Calculations on BiGaCrO6 [P42nm] with DFT-r2SCAN yield a ⟨μ_spin(Cr)⟩ including induced moments of 2 μ_B.

Calculations on Bi2RhZr4 [I4/mcm] with DFT-r2SCAN yield a real part of the dielectric function at 633 nm of 3.7 and an Im(ε) at 633 nm of 19.